When a neutral C antisite on the N site (C_N) in Ti2CN in R-3m, no. 166 (supercell size: 28 atoms, reference: pure elements) is calculated with GGA-PBE, the formation energy is 1.70 eV.
When a neutral O interstitial in cubic SrTiO3 in Pm-3m (40-atom cell, from the pure elements) is calculated with DFT-LDA, the formation energy is 3.58 eV.
When a neutral Zn vacancy (site 1 of 2) in MgZn2O3 in Cmc21 (24-atom cell, from the pure elements) is calculated with GGA-PBEsol (remark: doubtful: it includes the strain energy of another functional's geometry), the formation energy is 5.88 eV.
When a neutral missing In atom (v_In) (next to 4 P) in In3Ga2P3As2 in Cm, no. 8 (supercell size: 30 atoms, reference: pure elements) is calculated with LAK (remark: doubtful: it includes the strain energy of another functional's geometry), the formation energy is 4.80 eV.
When a neutral Ge vacancy in GeP3 in R-3m (32-atom cell, Ge-rich) is calculated with BLYP (remark: doubtful: it includes the strain energy of another functional's geometry), the formation energy is 0.23 eV.
We ran GGA-PBE on a neutral missing S atom (v_S) (next to 1 Cd and 3 Zn) in CdZn2S2Se in P3m1, no. 156 (supercell size: 24 atoms, reference: pure elements) and found that its formation energy is 3.71 eV.
We ran PET-OMat-S (machine-learned potential) on a neutral missing Ti atom (v_Ti) in Ti3Se4 in P63/m, no. 176 (Ti-rich case, periodic cell with 28 atoms) and found that its formation energy is 2.32 eV.
We ran GGA-PBE on neutral interstitial Li (Li_i) in VS2O8 in R3, no. 146 (supercell size: 33 atoms, reference: pure elements) and found that its formation energy is -4.84 eV.
When a neutral missing Se atom (v_Se) in rock-salt PbSe (Se-rich case, periodic cell with 32 atoms) is calculated with r²SCAN (remark: doubtful: it includes the strain energy of another functional's geometry), the formation energy is 2.86 eV.
We ran GGA-PBEsol on a neutral P antisite on the N site (P_N) in Ga4NP3 in P-4m2, no. 115 (supercell size: 32 atoms, reference: pure elements) (remark: doubtful: it includes the strain energy of another functional's geometry) and found that its formation energy is -0.13 eV.
We ran r²SCAN on a neutral missing Ge atom (v_Ge) (site 2 of 2) in Ge3Si5 in Amm2, no. 38 (Si-rich case, periodic cell with 32 atoms) and found that its formation energy is 3.16 eV.
We ran DFT-LDA on a neutral Tl-on-Pd antisite (12-fold site) in Pd5TlAs in P4/mmm (28-atom cell, from the pure elements) (remark: doubtful: it includes the strain energy of another functional's geometry) and found that its formation energy is 1.22 eV.
When a neutral missing S atom (v_S) (site 1 of 8) in HfSn3S8 in Cm, no. 8 (supercell size: 24 atoms, reference: pure elements) is calculated with PBE+D3(BJ), the formation energy is 1.79 eV.
We ran PBEsol+D3(BJ) on a neutral missing Te atom (v_Te) (site 4 of 6) in a sheet of Bi3SbTe6 (supercell size: 20 atoms, reference: pure elements) (remark: doubtful: it includes the strain energy of another functional's geometry) and found that its formation energy is 2.07 eV.
We ran GGA-PBEsol on a neutral Te antisite on the Se site (Te_Se) in HgZnSeTe in R3m, no. 160 (supercell size: 28 atoms, reference: pure elements) and found that its formation energy is 0.35 eV.
When a neutral N antisite on the As site (N_As) in Ga3AlN3As in P3m1, no. 156 (supercell size: 32 atoms, reference: pure elements) is calculated with WC (remark: doubtful: it includes the strain energy of another functional's geometry), the formation energy is -1.65 eV.
We ran PET-OMat-S (machine-learned potential) on a neutral Sb antisite on the Ag site (Sb_Ag) in Mg2AgCuSb2 in R3m, no. 160 (supercell size: 24 atoms, reference: pure elements) and found that its formation energy is 1.90 eV.
We ran r2SCAN+rVV10 on a neutral missing Cr atom (v_Cr) in a sheet of GeCr2SiSe6 (supercell size: 30 atoms, reference: pure elements) (remark: doubtful: it includes the strain energy of another functional's geometry) and found that its formation energy is 4.48 eV.
We ran r²SCAN on a neutral W vacancy (site 1 of 2) in TaW2Mo2C5 in P3m1 (40-atom cell, from the pure elements) and found that its formation energy is 6.01 eV.
When a neutral missing O atom (v_O) in Nb2OC in Imm2, no. 44 (supercell size: 36 atoms, reference: pure elements) is calculated with GGA-PBEsol, the formation energy is 5.48 eV.
We ran DFT-LDA on a neutral Zr vacancy (next to 2 C and 4 N) in Zr4CN3 in C2/m (32-atom cell, from the pure elements) (remark: doubtful: it includes the strain energy of another functional's geometry) and found that its formation energy is 6.61 eV.
We ran GGA-PBE on a neutral C vacancy (next to 1 Si) in ZrSiC2 in R3m (under +3.6% of biaxial strain in the (0001) plane (on the ordered crystal's own axes), 28-atom cell, from the pure elements) (remark: doubtful: it includes the strain energy of another functional's geometry) and found that its formation energy is 1.18 eV.
When a neutral missing In atom (v_In) (site 1 of 3) in In3Al3PAs5 in P3m1, no. 156 (supercell size: 36 atoms, reference: pure elements) is calculated with GGA-PBE, the formation energy is 3.90 eV.
We ran GGA-PBE on a neutral missing Y atom (v_Y) in M'-YTaO4 (supercell size: 24 atoms, reference: pure elements) and found that its formation energy is 14.30 eV.